DFT results

r2SCAN+D4 predicts that ZrO(SeO$_{3}$) (space group #62) has a ΔE$_{f}$ of -2.30 eV per atom. Boltzmann equation in PET-MAD, on a structure that the potential relaxed and DFT didn't gives TlAgBi2Se4 (space group R-3m) (temperature: 300) a mean frequency-normalised phonon linewidth at room temperature from MLIP-based Boltzmann transport of 12.97 %. DFT (r2SCAN) predicts that the (110) face of CaYHf$_{2}$N$_{4}$ (space group #74) has a surface energy per unit area of 1.27 J/m². DFT (r2SCAN) gives the (100) face of ScNbO$_{4}$ (scandium orthoniobate) (space group #109) a surface energy per unit area of 0.74 J/m². r2SCAN+rVV10 predicts that the (010) face of Cu$_{2}$Mg$_{2}$Hg$_{3}$CdGa$_{2}$Te$_{10}$ (space group #5) has a surface energy per unit area of 0.32 J/m². DFT (r2SCAN) gives Mg$_{6}$Ga$_{2}$N (space group #127) (without spin polarization) a ΔE$_{f}$ of -0.32 eV per atom. HSE06, on the structure from r2SCAN+U gives NiNb$_{2}$O$_{6}$ (nickel(II) niobate) (space group #60) an ε$_{inf}$ of 4.96. DFT (r2SCAN) predicts that the (111) face of Ta$_{5}$W$_{4}$B$_{2}$ (space group #65) has a surface energy per unit area of 3.21 J/m². Ziman's formula (on r2SCAN's electron-phonon coupling, with PBEsol's spin-orbit correction) gives Ta$_{5}$W$_{2}$Mo$_{2}$B$_{2}$ (space group #65) (spin-orbit: if heavy) a temperature coefficient of the phonon-limited resistivity at room temperature (r2SCAN, with any spin-orbit correction) of 0.387 % per K. DFT (r2SCAN) predicts that AlB3O6 (space group P63/m) has an ε$_{inf}$ of 2.45, a min. optical phonon freq. (Γ point) of 86 cm⁻¹ and a highest zone-centre vibrational frequency including the LO shift of 1553 cm⁻¹. r2SCAN+D4 predicts that ScSb$_{3}$Te$_{6}$ (space group #166) has a bulk modulus B of 27 GPa. AMSET without the carriers' screening of phonons (r2SCAN's bands fitted to HSE06's, with spin-orbit coupling) predicts that MgHg2ZnTe4 (space group I-42m) (temperature: 600, bands: hse06, carriers: holes, doping: 19) has a μ$_{p}$ at 600 K from AMSET of 19 cm2/V·s, an AMSET hole mobility along the second-best axis at 600 K of 19 cm2/V·s, a POP share of the total hole scattering rate at 600 K (pure crystal) of 97 %, a Fröhlich scattering rate for holes in the pristine material at 600 K of 155.3 per ps, a μ$_{p}$ from AMSET at 600 K and 10¹⁹ holes/cm³ of 17 cm2/V·s and an AMSET-predicted p-type electrical conductivity at a carrier density of 10¹⁹ cm⁻³ and T = 600 K of 28 S/cm.